According to GGA-PBEsol, random vacancies on the Sc sublattice of ScSi (scandium monosilicide) (Cmcm) (6.2 per 100 lattice sites, or 12% of the Sc sites) has a shortest Sc–Sc distance of 3.23 Å, a minimum interatomic distance r_min for Sc-Si pairs of 2.61 Å and a shortest Si–Si distance of 2.32 Å.

According to GGA-PBEsol, antisite disorder in Al3Sc (Pm-3m) (long-range order parameter 0.00, where 1 is ordered and 0 random) (remark: the lattice partly rebuilt itself on relaxing; a cell changed shape, which a film might not allow) has a shortest Sc–Sc distance of 2.89 Å, a minimum interatomic distance r_min for Sc-Al pairs of 2.71 Å and a shortest Al–Al distance of 2.55 Å.